Calculations on LaLuS3 (space group Pnma) with r²SCAN yield an energy of formation of -2.46 eV per atom.
With HSE, we obtain for a Sb-for-W substitution (Sb_{W}) in WMo2VTe8 (space group P-6m2) (1 in every 4 substituted) a calculated gap between filled and empty levels of 0.000 eV and a largest spin moment on one atom of 1.404 μB.